Fe₂GaLi₃O₆ [P3̄m1]
functional: r2SCAN+U
magnetization M: 0.0 μB per atom

C₆H₁₀N₄O₈S₂Zn [P1̄]
functional: r2SCAN with spin–orbit coupling
valence-band spin splitting: 0.00 meV
linear-in-k valence-band spin-splitting parameter: 0.00 eV Å
spin-splitting energy ΔE (CB): 0.00 meV
spin-splitting strength α in the conduction band: 0.00 eV Å

AgGa₂Sc [Cmcm]
functional: DFT-r2SCAN
number of electrons in occupied 4p states per Ga atom: 2.5
gallium 4p band centre (filled states only, Fermi level at zero): -3.35 eV

CaRuAs2 [P4/nmm]
functional: DFT-r2SCAN
CIE 1976 lightness: 79
CIELAB a*: -4
colour coordinate b*: 11
CIELAB chroma C*: 12

BiSc2O2 [I4/mmm]
functional: DFT-r2SCAN
number of electrons in occupied 2p states per O atom: 4.9
oxygen 2p band centre (filled states only, Fermi level at zero): -5.73 eV

Ba2Mg4InSn3 [P-4m2]
functional: DFT-r2SCAN
real relative permittivity (n² − k²) at 633 nm: 10
ε_2 at 633 nm: 14

Rb2CdCl3F [Immm]
functional: r2SCAN+rVV10
average partial charge on rubidium by Bader partitioning: 0.87 e
average partial charge on cadmium by Bader partitioning: 1.32 e
average partial charge on chlorine by Bader partitioning: -0.75 e
average partial charge on fluorine by Bader partitioning: -0.80 e

PoSe [P1]
functional: r2SCAN+rVV10
E_above_hull: 1 meV atom⁻¹
crystal binding energy relative to isolated atoms: 2.63 eV per atom
density ρ: 7.71 g cm⁻³
heat of formation with spin-orbit effects included: -0.048 eV per atom

Ba₄LaO₁₂Pd₃ [C2/m]
functional: DFT-r2SCAN
enthalpy of formation: -2.0 eV per atom

BiS₄Sc₆ [Cmcm]
functional: DFT-r2SCAN
number of electrons in occupied 3p states per S atom: 4.7
sulfur 3p band centre (filled states only, Fermi level at zero): -5.71 eV

S₅Ta [P2₁/m]
functional: r2SCAN+rVV10
shear modulus: 18.0 GPa
Young modulus: 45.9 GPa
negative ratio of transverse to axial strain: 0.27
density ρ: 4.41 g cm⁻³
bulk modulus (K): 28.1 GPa
A^U: 8.2

AcBiO₈Pa₂ [Pmmm]
functional: DFT-r2SCAN
hole eff. mass (b direction): 0.55 m0
effective hole mass parallel to a: 1.2 m0
hole effective mass along the c axis: 1.4 m0

AgCl₆K₅ [C2/m]
functional: r2SCAN+rVV10 shifted to the HSE06 gap
photon energy at which the direct absorption coefficient reaches 1 μm⁻¹: 6.15 eV
calculated onset energy in excess of the band gap E_g: 1.20 eV
photon energy at which the direct absorption coefficient reaches 10 μm⁻¹: 6.73 eV
direct absorption coefficient at 589 nm: 0.00 per μm
ideal solar conversion efficiency of a 0.5 micron thick PV cell without phonon-assisted absorption: 0.0 %

Na₅NdO₁₆W₄ [I4₁/a]
functional: r2SCAN shifted to the HSE06 gap
ordinary-ray index of refraction at a wavelength of 589 nm: 1.85
index of refraction along c at a wavelength of 589 nm: 1.86
observed: refractive index = 1.75 (tetragonal)

Al₂Ba₂Si₃ [C2/m]
functional: DFT-r2SCAN
average partial charge on barium by Bader partitioning: 1.24 e
average partial charge on aluminum by Bader partitioning: 1.63 e
average partial charge on silicon by Bader partitioning: -1.91 e

Al₂CNNb₄ [P3̄m1]
functional: DFT-r2SCAN
V_zz(Al): -4.15 ×10²¹ V/m²
aluminum electric field gradient (EFG) asymmetry parameter: 0.00
absolute value of eQV_zz/h at the aluminum nucleus: 14.7 MHz
highest Al NQR frequency: 4.41 MHz
V_zz(C): 0.27 ×10²¹ V/m²
carbon electric field gradient (EFG) asymmetry parameter: 0.00